DFT results

Calculations on cleavage along a (111) plane doped with Fe at Co sites in CoSi2 (Fm-3m) (fluorite-type structure, 2.05 Fe per nm² (1 per 4 primitive surface cells), charge-neutral cell, cleaved between atomic planes 1.53 Å apart, Si-terminated on both sides) with DFT-r2SCAN (remark: not checked against measurements) yield a change in relaxed ideal work of fracture per Fe atom (energy at the new surface minus that in the bulk, negative if embrittling) of -0.13 eV, a relative shift of the relaxed separation work from the pure-crystal value of -1.3 % and a relaxed cleavage energy (sum over both faces) of 3.31 J/m².

Calculations on the reaction N-GaMe2* + NH3 + NH3 → N-GaMe(NH2)* + CH4 + NH3 (co-reactant's ligand exchange; following N-H* + GaMe3 → N-GaMe2* + CH4; the grafted Ga is bonded to one N and one NH2 of the surface) on β-Si3N4(0001) terminated with 6.0 NH2 and 6.0 NH groups per nm² (simulation cell of area 1.50 nm²) with r2SCAN+rVV10 (remark: not checked against measurements) yield an energy of co-adsorbing both molecules before reaction, negative if bound of -0.86 eV, an E_rxn at the preferred site among those considered (non-interacting reactants to non-interacting products) of -0.89 eV and a reaction energy ΔE_r before product desorption, referenced to the separated reactants of -0.90 eV.